DFT results

Formula, Symmetry, Case, Theory, Result
Sr2PtZn2, C2/m, -, r²SCAN, 4d-projected local density of states at the Fermi level per eV per strontium atom 0.71; 5d-projected local density of states at the Fermi level per eV per platinum atom 0.17; 3d-projected local density of states at the Fermi level per eV per zinc atom 0.007
Ti4InAlN2, P-6m2, -, r²SCAN, 3d orbital population per Ti atom (occupied states) 2.7; occupied Ti 3d band center relative to the Fermi level -2.51 eV; 5s orbital population per In atom (occupied states) 1.1; occupied In 5s band center relative to the Fermi level -6.05 eV; 5p orbital population per In atom (occupied states) 2.3; occupied In 5p band center relative to the Fermi level -3.43 eV
ReB2-type WB2, P63/mmc, -, r²SCAN, bulk modulus K 323 GPa
RbInUBr6, P-31c, -, r2SCAN+U, shortest U–Br bond length 2.80 Å; shortest In–Br bond length 3.27 Å; shortest Rb–Br bond length 3.47 Å
HoAuIn, P-62m, -, r²SCAN, 5d orbital population per Ho atom (occupied states) 2.1; occupied Ho 5d band center relative to the Fermi level -2.64 eV; 5d orbital population per Au atom (occupied states) 9.5; occupied Au 5d band center relative to the Fermi level -5.34 eV; 5s orbital population per In atom (occupied states) 1.2; occupied In 5s band center relative to the Fermi level -6.12 eV
Sb4Te3, R-3m, Mössbauer signal from 121Sb nuclei, r2SCAN+rVV10, mean IS (vs. InSb) -4.40 mm/s
CaLa2CoO6, P21/c, -, r2SCAN+U, width of the fully spin-polarized energy window below the VBM 0.21 eV; energy separation between the spin-up and spin-down conduction band minima 0.00 eV
Ca2Pt4Ga3Sb, P-4m2, -, r²SCAN, ε′(633 nm) -12; imaginary part of the dielectric function at 633 nm 16
Mn5Al, Cmmm, -, r²SCAN, 3d orbital population per Mn atom (occupied states) 5.6; occupied Mn 3d band center relative to the Fermi level -3.52 eV; 3p orbital population per Al atom (occupied states) 3.1; occupied Al 3p band center relative to the Fermi level -3.36 eV
Au2GeBi, R-3m, -, r²SCAN, Im ε_inter at ħω = 0.5 eV 90; Im ε_inter at ħω = 0.75 eV 80; Im ε_inter at ħω = 1 eV 57; Im ε_inter at ħω = 1.25 eV 40; Im ε_inter at ħω = 1.5 eV 29; Im ε_inter at ħω = 2 eV 22
SrRhSi2, R-3m, -, r²SCAN, Im ε_inter at ħω = 0.5 eV 51; Im ε_inter at ħω = 0.75 eV 33; Im ε_inter at ħω = 1 eV 16; Im ε_inter at ħω = 1.25 eV 9.4; Im ε_inter at ħω = 1.5 eV 7.7; Im ε_inter at ħω = 2 eV 7.6
ErAu2, I4/mmm, -, r²SCAN, ρ × λ (worst axis) 16.5 ×10⁻¹⁶ Ω m²